Calculated properties

| crystal | symmetry | method | magnetization M [Bohr magnetons per atom] |
|---|---|---|---|
| rhombohedral In₂Se₃ (indium(III) selenide) | R3m | r2SCAN | 0.0 |
| Ca4F7 | Immm | r2SCAN+rVV10 | 0.0 |
| tetragonal MgHgCd | P4mm | r2SCAN | 0.0 |
| ScZnSi | P63/mmc | PBE | 0.0 |
| monoclinic Pb₂LuSbO₆ | C2/c | r2SCAN | 0.0 |
| Be | P-3m1 | r2SCAN | 0.0 |
| cubic Ti₆PdI | Pm3̄ | PBE | 0.0 |
| tetragonal TlAuCl₄ (thallium tetrachloroaurate) | I4₁/a | r2SCAN+rVV10 | 0.0 |
| monoclinic PtIr₂(NH₃)₁₀Cl₁₀ | C2/m | r2SCAN+D4 | 0.0 |
| TlTaSe2 | P-6m2 | r2SCAN+rVV10 | 0.0 |
| LuAuSe2 | Pnnm | PBE | 0.0 |
| tetragonal SrSn₄Te₅ | I4/m | r2SCAN+rVV10 | 0.0 |